Calculated properties

AgMg2AlS4 in Pmn21 (temperature: 300) was studied in Boltzmann equation in r2SCAN+rVV10, where its direction-averaged lattice thermal conductivity κL at 300 K from dispersion-corrected r2SCAN equals 2.8 W/m-K, its smallest eigenvalue of the κL tensor at 300 K (r2SCAN-BTE) equals 2.63 W/m-K, its highest-to-lowest directional ratio of lattice thermal conductivity κl at 300 K obtained by solving the BTE with r2SCAN force constants equals 1.07, its mean phonon Γ/ω at 300 K (r2SCAN BTE) equals 2.25 % and its fraction of the phonon thermal conductivity carried by interband tunneling at 300 K (r2SCAN BTE) equals 7.12 %. Within Boltzmann equation in r2SCAN+rVV10, CuMg2AlSe4 in I-4 (temperature: 300) is found to have a direction-averaged lattice thermal conductivity κL at 300 K from dispersion-corrected r2SCAN of 6.4 W/m-K, a smallest eigenvalue of the κL tensor at 300 K (r2SCAN-BTE) of 6.09 W/m-K, a highest-to-lowest directional ratio of lattice thermal conductivity κl at 300 K obtained by solving the BTE with r2SCAN force constants of 1.08, a mean phonon Γ/ω at 300 K (r2SCAN BTE) of 1.39 % and a fraction of the phonon thermal conductivity carried by interband tunneling at 300 K (r2SCAN BTE) of 1.65 %. Within Boltzmann equation in r2SCAN+rVV10, CuHg2GaSe4 in I-4 (temperature: 300) (remark: without scattering by electrons) is found to have a direction-averaged lattice thermal conductivity κL at 300 K from dispersion-corrected r2SCAN of 0.76 W/m-K, a smallest eigenvalue of the κL tensor at 300 K (r2SCAN-BTE) of 0.75 W/m-K and a highest-to-lowest directional ratio of lattice thermal conductivity κl at 300 K obtained by solving the BTE with r2SCAN force constants of 1.06. Within Boltzmann equation in r2SCAN+rVV10, CoNbO4 in I41md (temperature: 300) is found to have a direction-averaged lattice thermal conductivity κL at 300 K from dispersion-corrected r2SCAN of 11.7 W/m-K, a smallest eigenvalue of the κL tensor at 300 K (r2SCAN-BTE) of 11.14 W/m-K, a highest-to-lowest directional ratio of lattice thermal conductivity κl at 300 K obtained by solving the BTE with r2SCAN force constants of 1.07, a mean phonon Γ/ω at 300 K (r2SCAN BTE) of 1.54 % and a fraction of the phonon thermal conductivity carried by interband tunneling at 300 K (r2SCAN BTE) of 4.29 %.